First-principles data

According to r2SCAN, the neutral Zr vacancy (V_Zr) in ordered Hf₀.₅Zr₀.₅Se₂ (space group R3̄m, rhombohedral) (24-atom supercell, referenced to the pure elements) has a formation energy of 2.06 eV. According to HSE06@PBE, the (11-20) surface of AlBNAs (space group R3m) (9.8 Å film) has a VBM depth below vacuum of 5.06 eV.